Within PBEsol, the Rh$_{2}$Ni$_{3}$ (001) surface (Immm, no. 71) (t$_{film}$ = 6.4 Å) is found to have an average DOS within approximately ±0.2 eV of the Fermi level of 1.994 states/eV per atom, a spin polarization ratio near the Fermi energy of -40.56 % and a maximum site-projected spin moment of 0.712 Bohr magnetons.